Within DFT (r2SCAN), BaCu2O2 in C2/m is found to have a hole effective mass in the heaviest direction of 5.87 m0, a DOS effective mass md* for holes of 1.28 m0, a VB1–VB2 splitting at the VBM of 0.76 eV and a closest approach in energy of the top valence band to the next lower band around the VBM of 0.67 eV.

Within r²SCAN+rVV10, ZnHgGeSe4 in I-4 is found to have a hole effective mass in the heaviest direction of 0.63 m0, a VB1–VB2 splitting at the VBM of 0.00 eV, a smallest vertical gap to the next band up among states near the conduction band edge of 1.96 eV, a closest approach in energy of the top valence band to the next lower band around the VBM of 0.00 eV and a max(me*, mh*) over all directions of 0.63 m0.

Within r²SCAN+rVV10, Cd2SrSb2 in P-3m1 is found to have a hole effective mass in the heaviest direction of 0.49 m0, a VB1–VB2 splitting at the VBM of 0.00 eV, a smallest vertical gap to the next band up among states near the conduction band edge of 0.67 eV, a closest approach in energy of the top valence band to the next lower band around the VBM of 0.00 eV, a heavier-carrier mean m* of 0.29 m0 and a contrast between the preferred directions of electrons and holes of 4.8.

Within r²SCAN+rVV10, ZnAg2TeI2 in P3m1 is found to have a hole effective mass in the heaviest direction of 1.35 m0, a VB1–VB2 splitting at the VBM of 0.00 eV, a smallest vertical gap to the next band up among states near the conduction band edge of 0.89 eV, a closest approach in energy of the top valence band to the next lower band around the VBM of 0.00 eV, a magnitude of the exchange splitting of the conduction band edge of 0.00 eV and a depth of the highest opposite-spin valence state below the valence band maximum of 0.00 eV.

Within DFT (r2SCAN), WHgBa2O6 in R-3 is found to have a hole effective mass in the heaviest direction of 0.82 m0, a VB1–VB2 splitting at the VBM of 0.03 eV, a smallest vertical gap to the next band up among states near the conduction band edge of 0.75 eV, a closest approach in energy of the top valence band to the next lower band around the VBM of 0.00 eV, a magnitude of the exchange splitting of the conduction band edge of 0.00 eV and a depth of the highest opposite-spin valence state below the valence band maximum of 0.00 eV.

Within DFT (r2SCAN), antifluorite dirubidium oxide is found to have a hole effective mass in the heaviest direction of 4.31 m0, a VB1–VB2 splitting at the VBM of 0.00 eV, a smallest vertical gap to the next band up among states near the conduction band edge of 3.08 eV and a closest approach in energy of the top valence band to the next lower band around the VBM of 0.00 eV.

LiZnP (lithium zinc phosphide) in F-43m was studied in DFT (r2SCAN), where its hole effective mass in the heaviest direction equals 0.382 m0 and its VB1–VB2 splitting at the VBM equals 0.00 eV.

ZnInO4B in C2/m was studied in DFT (r2SCAN) (remark: or more), where its hole effective mass in the heaviest direction equals 50 m0.

Within r²SCAN+rVV10, PNCl2 (phosphonitrile chloride) in Cmc2_1 is found to have a hole effective mass in the heaviest direction of 3.79 m0, a VB1–VB2 splitting at the VBM of 0.28 eV, a smallest vertical gap to the next band up among states near the conduction band edge of 0.50 eV, a closest approach in energy of the top valence band to the next lower band around the VBM of 0.00 eV and a limited electron density-of-states effective mass of 2.92 m0.

Within a calculation of effective masses (r²SCAN on HSE06's structure, without spin-orbit coupling), In2AsSeBr in Pmn2_1 (remark: or more) is found to have a hole effective mass in the heaviest direction of 50 m0.

SnCaN2 in P6_3/mmc was studied in DFT (r2SCAN), where its hole effective mass in the heaviest direction equals 4.75 m0, its VB1–VB2 splitting at the VBM equals 0.30 eV, its smallest vertical gap to the next band up among states near the conduction band edge equals 1.57 eV and its closest approach in energy of the top valence band to the next lower band around the VBM equals 0.17 eV.

BiYOS2 in P4/nmm was studied in r²SCAN+rVV10, where its hole effective mass in the heaviest direction equals 15.56 m0, its VB1–VB2 splitting at the VBM equals 0.10 eV, its smallest vertical gap to the next band up among states near the conduction band edge equals 0.00 eV, its closest approach in energy of the top valence band to the next lower band around the VBM equals 0.00 eV and its heavier-carrier mean m* equals 0.20 m0.